compound, symmetry, case, method, remark, result
Mo(110) with one threefold-site O atom per two top-layer Mo atoms (2×1 periodicity), -, "W atom (in Cl4W; bonded to 4 Cl, and to 2 O of the surface) of reacted WCl5 (split into Cl4W (on Mo and O) and Cl (on Mo)), adsorbate coverage of 0.89 per nm²", r2SCAN ΔSCF on r2SCAN+rVV10 geometries, not checked against measurements; other products may be lower; about the mean of a spin-split line; less sure for a transition metal in a compound, "W 4f7/2 binding-energy shift excluding final-state relaxation, with the pre-adsorption surface work function added (reference: W bonded to 6 F in gas-phase WF6) -3.46 eV"
NiSi, Pnma, "randomly placed Cl atoms on Si sites, 6.2 per 100 lattice sites, or 12% of the Si sites", PBEsol, -, theoretical density 5.95 g/cc; relative volume difference from the pristine crystal with the same number of sites (uncertain by 0.5 percentage points or more) 3.4 %
excess Ir atom in non-crystalline Ga2O3, -, "charge state +3, averaged over the lowest-energy site in each cell", r2SCAN, a learned potential made the glass, net Bader charge of Ir 1.35 e; total magnetic moment 1 μB
4H-SiC, P63mc, "O–Si defect pair (O_i–Si_C), 4H polytype, charge +1, spin 1/2, on the quasi-cubic site of C, about C1 symmetry, nucleus: Si with 4 C at 1.87 to 1.89 Å, 4.63 Å from the atom with the most spin", HSE06, this charge is never the stable one, N↑ − N↓ in the atom's Voronoi cell 0.044 electrons; l = 0 projected spin population in the atom's PAW sphere 0.006 electrons; p-projected spin magnetization within the atom's PAW sphere 0.018 electrons; d-orbital spin population in the atom's PAW sphere 0.007 electrons
dissociation of adsorbed HCOOH into adsorbed CHOH and O on Ir(100), -, -, harmonic transition-state theory on RPBE//rev-vdW-DF2, -, "log₁₀ of the forward rate constant k_f (s⁻¹) at 200 °C 3.0; log₁₀ of the forward rate constant k_f (s⁻¹) at 300 °C 4.5; log₁₀ of the forward rate constant k_f (s⁻¹) at 400 °C 5.6; log10 of the reverse rate constant in s⁻¹ at 300 °C, per site at unit coverages 5.8; base-10 logarithm of the reactive sticking coefficient at 300 °C -10.5"
gaseous Rh(CH2CHCHCH2)Br, -, -, ωB97X-D3(BJ), -, permanent dipole moment 5.61 D
"loss of one H atom from adsorbed CH3CC to the Al/Ru-terminated RuAl(110) surface, leaving CH2CC* and H*", -, -, harmonic transition-state theory on optB88-vdW//rev-vdW-DF2, the same calculation in rev-vdW-DF2 missed its lab check on barriers, "log₁₀ of the forward rate constant k_f (s⁻¹) at 200 °C 5.3; log₁₀ of the forward rate constant k_f (s⁻¹) at 300 °C 6.7; log₁₀ of the forward rate constant k_f (s⁻¹) at 400 °C 7.6; log10 of the reverse rate constant in s⁻¹ at 300 °C, per site at unit coverages 7.3"
Ru2 Si1, Pnma, "substrate-free layer, 0.8 nm thick, parallel to the (010) plane, 4-atomic-layer film with current flowing along [100] at 300 K", PBEsol on rescaled r2SCAN geometries, not checked against measurements, ballistic conductance per unit width 3.41 G₀/nm; ballistic conductance per unit area 0.331 ×10¹⁵ S/m²; specific ballistic conductance (G/A) divided by its bulk value 0.642; (σ/τ)/(σ/τ)_bulk at equal constant τ 0.451